Calculated properties

Calculations on a vanadium vacancy in zircon-type YVO<sub>4</sub> with r²SCAN with HSE06 band edges (remark: further charges may be stable) yield a (2+/3+) thermodynamic transition level above the valence band edge of 0.08 eV, a (2+/3+) thermodynamic transition level below the conduction band edge of 4.41 eV, a (+/2+) thermodynamic transition level above the valence band edge of 1.76 eV, a (+/2+) thermodynamic transition level below the conduction band edge of 2.73 eV, a (-/+) thermodynamic transition level above the valence band edge of 2.94 eV and a (-/+) thermodynamic transition level below the conduction band edge of 1.55 eV.
Calculations on Co on Zn's site in ZnTaO3F (P-1) with DFT-HSE06 yield a (+/2+) thermodynamic transition level above the valence band edge of 0.01 eV, a (+/2+) thermodynamic transition level below the conduction band edge of 5.96 eV, a (0/+) thermodynamic transition level above the valence band edge of 1.78 eV, a (0/+) thermodynamic transition level below the conduction band edge of 4.19 eV, a (-/0) thermodynamic transition level above the valence band edge of 5.36 eV and a (-/0) thermodynamic transition level below the conduction band edge of 0.62 eV.
Calculations on a Ce dopant on a Ca site in CaAlSiO<sub>4</sub>F (C2/c, No. 15) with DFT-HSE06 yield a (+/2+) thermodynamic transition level above the valence band edge of 1.37 eV, a (+/2+) thermodynamic transition level below the conduction band edge of 5.90 eV, a (-/+) thermodynamic transition level above the valence band edge of 6.72 eV, a (-/+) thermodynamic transition level below the conduction band edge of 0.54 eV, a (3-/-) thermodynamic transition level above the valence band edge of 7.25 eV and a (3-/-) thermodynamic transition level below the conduction band edge of 0.02 eV.
Calculations on H at an interstitial site in Cd<sub>2</sub>TeSe (P-4m2, No. 115) with r²SCAN+rVV10 with HSE06 band edges yield a (-/+) thermodynamic transition level above the valence band edge of 1.21 eV and a (-/+) thermodynamic transition level below the conduction band edge of 0.15 eV.